| crystal | space group | functional | magnetic moment [μB/atom] |
|---|---|---|---|
| IrCuGa2 | Cmme, no. 67 | r2SCAN | 0.00 |
| ordered Zr2Si2AsSe0.5S0.5 | P4/nmm, no. 129 | r2SCAN | 0.00 |
| Cu12CdZn5Ge5PoSe24 | C2, no. 5 | HSE06 | 0.00 |
| LaPt4Hg | Cmmm, no. 65 | r2SCAN | 0.00 |
| Ba23AgW7TcO48 | I4mm, no. 107 | r2SCANh | 0.00 |
| LiY7Si8 | Pmmn, no. 59 | r2SCAN | 0.00 |
| AgP3O8 | P-1 | r2SCAN+rVV10 | 0.00 |
| Ti7TaN8 | Fm-3m, no. 225 | r2SCAN | 0.00 |
| sodium trititanate | P21/m, no. 11 | r2SCAN | 0.00 |
| kusachiite (copper bismuth oxide) | - | r2SCAN | 0.00 |
| Zn3(BO3)F3 | P63/m | r2SCAN | 0.00 |
| silver tantalate | Pnma, no. 62 | PBEsol | 0.00 |